Simulation summary

BaFeRuO6 in P312
functional: r2SCAN+U
remark: has imaginary modes; without LO-TO splitting
highest-frequency Γ mode without LO–TO splitting: 694 cm⁻¹

AgBiSF2 in Cmcm
functional: r2SCAN
total (electronic + ionic) dielectric constant: 58.6

Ba2MgB2S6 in R-3m
functional: r2SCAN
remark: has imaginary modes
lowest phonon frequency ω_min (imaginary shown as negative): -51 cm⁻¹
high-frequency edge of the phonon DOS: 883 cm⁻¹
highest longitudinal-optic mode frequency at the Brillouin zone centre: 883 cm⁻¹

La2O2(SeO3) in Pc
functional: r2SCAN
remark: signs depend on the cell's orientation
NLO coefficient d11: 0.73 pm/V
NLO coefficient d33: -0.72 pm/V
NLO coefficient d32: -0.51 pm/V
NLO coefficient d31: -0.37 pm/V
NLO coefficient d13: -0.12 pm/V
NLO coefficient d12: -0.03 pm/V